Simulation summary

DFT-PBEsol predicts that Al4PSb2As (space group I-4) has an energy of formation of -0.28 eV/atom.
rVV10 predicts that the tin lead oxide SnPb3O4 (space group I4mm) has an energy of formation of -1.30 eV/atom.
PET-OMat-S (machine-learned potential) gives the Sc-Au compound ScAu3 (space group P6_3/mmc) an energy of formation of -0.61 eV/atom.
rev-vdW-DF2 predicts that AlFeO2Cl2 (space group Pmm2) (remark: not the ground state) has an energy of formation of -1.81 eV/atom.
r²SCAN+D3(BJ) gives Sb4Se3Te3 (space group C2/m) an energy of formation of -0.20 eV/atom.
As measured, KO3Cl (P21/m) has a formation enthalpy of -0.792 eV/atom (298 K). BLYP predicts that monoclinic KO3Cl (space group P2_1/m) (remark: doubtful: it includes the strain energy of another functional's geometry) has an energy of formation of -0.66 eV/atom.
rVV10 predicts that the vanadium molybdenum telluride VMo3Te8 (space group Pm) has an energy of formation of -0.19 eV/atom.
MACE-MPA-0 (machine-learned potential) gives Sn5Sb (space group Cm) an energy of formation of 0.02 eV/atom.